Hf2ZrSiC4 in P3m1, (11-20) surface, 8.7 Å film | HSE06 | conduction band minimum below the vacuum level 2.4 eV
Ba2SrSb2 in P-3m1, (11-20) surface, 8.6 Å film | r²SCAN | conduction band minimum below the vacuum level 2.4 eV
Ni1 O1 Te1 in P4/nmm, tetragonal | HSE06 (remark: doubtful: it relaxed to a cell whose proportions differ from the given one's by over 8%) | DOS near E_F (about ±0.4 eV) 0.128 states/eV per atom
zirconium ditelluride in P63mc, hexagonal, arsenic replacing tellurium (site 2 of 2), 1 out of 16 | r²SCAN (remark: doubtful: it includes the strain energy of another functional's geometry) | substitution energy E_sub 0.9 eV
Bi1 O4 Y1 in I41/amd, tetragonal | r²SCAN (remark: doubtful) | directional harmonic mean hole mass ⟨1/m_h*⟩⁻¹ 1.303 m_e
Ag1 Mg1 Pt1 Zr1(110) in F-43m, cubic, slab thickness = 9.3 Å | r2SCAN+SOC | workfunction 4.0 eV
BaZrSiO5 in C2/c, neutral H interstitial, 32-atom cell | LDA | total spin magnetic moment of the cell 1 μ_B
Hg1 S3 Zn2, slab cut parallel to the (11-20) plane, thickness ≈ 8 Å, indices referred to the ordered cell | PBEsol | lattice parameter a 6.736 Å | lattice constant b 9.667 Å | mean distance to the closest neighbouring atom 2.306 Å | thickness between the outermost atoms 6.698 Å
Al3 B1 N1 P3(010) in Cm, monoclinic, slab thickness = 8.7 Å | r2SCAN+D4 | conduction band minimum below the vacuum level 4.3 eV
TiCoSn in Pnma | r²SCAN | lattice parameter a 8.313 Å | lattice constant b 4.097 Å | cell length c 5.930 Å | calculated density 7.416 g cm⁻³ | mean distance to the closest neighbouring atom 2.525 Å | shortest interatomic distance 2.503 Å
Ga1 In1 Sb2(110) in I-42d, tetragonal, slab thickness = 8.9 Å | HSE03 | calculated direct band gap 1.303 eV [measured: bulk Ga0.5In0.5Sb (alloy, F-43m): band gap = 0.34 eV]
Ag1 Ba1 Mg1(100) in I4/mmm, tetragonal, slab thickness = 9.4 Å | PET-OMAD-S (machine-learned potential) | surface energy 0.5 J m⁻²
Ag2 As1 Au2 F1(010) in Fdd2, orthorhombic, slab thickness = 3.6 Å | HSE06+BSE | binding energy of the lowest Q = 0 exciton 0.694 eV | spectral position of the lowest-energy bright exciton 1.416 eV
USi3 in Pm-3m, (111) surface, 11.5 Å film | r2SCAN+rVV10 | DOS near E_F (about ±0.2 eV) 0.927 states/eV per atom
BaFeSi3 in I4mm, neutral Si vacancy (5-fold site), 25-atom cell, from the pure elements | TM (remark: doubtful: it includes the strain energy of another functional's geometry) | ΔE_f 0.4 eV
Cs1 I3 Yb1 in Pnma, orthorhombic | HSEsol (remark: 4f levels left out) | calculated direct band gap 5.024 eV
Cu1 Ge4 Pt3 Y2 in P-4m2, tetragonal, neutral platinum vacancy (4-fold site), 30-atom cell, chemical potentials of the pure elements | PET-OMAD-S (machine-learned potential) | ΔE_f 1.9 eV
wurtzite boron phosphide, platinum replacing boron, 1 out of 36 | r²SCAN | calculated energy of the lowest unoccupied state relative to the highest occupied state 0.000 eV
Ag1 Au5 in Cmmm, orthorhombic, palladium replacing silver, 1 out of 6 | r²SCAN | DOS near E_F (about ±0.4 eV) 0.270 states/eV per atom
Fe1 Mn1 Ni3 Pt1(110) in P4mm, tetragonal, slab thickness = 7.4 Å | r²SCAN | calculated electronic band gap 0.0 eV
16H polytype of cadmium(II) iodide in P63mc, hexagonal, isolated sheet, number of layers: 2 | HSE12s | calculated electronic band gap 3.4 eV [measured: bulk CdI2 (phase not stated): band gap = 3.1 eV (bulk)]
GaAlP2 in Pmm2, neutral Ga vacancy (site 2 of 2), 48-atom cell, from the pure elements | r²SCAN | ΔE_f 4.9 eV
As1 Ba1 P1 Sb1 in C2, monoclinic | RPA@r2SCAN | ΔH_mix relative to BaSbAs2 (C2/m) and BaSbP2 (C2/m) 8.201 meV atom⁻¹
C4 Ga1 Hf8 In1 Te2 in Imm2, orthorhombic | r²SCAN | calculated electronic band gap 0.0 eV